Calculated properties

Crystal & Space group & Case & Theory & Remark & net spin moment [μ_B/atom] \\
\hline
CrFCl2 & Immm & - & TM & - & 0.75 \\
MnIrO4 & Pmc21 & - & r2SCAN+D3(BJ) & doubtful & 0.34 \\
TaWCo6 & Pmm2 & +1% isotropic strain within the (001) plane & HSE & - & 0.89 \\
Ni4Cu3 & I4/mmm & -1.5% isotropic strain within the (001) plane & HSE & - & 0.44 \\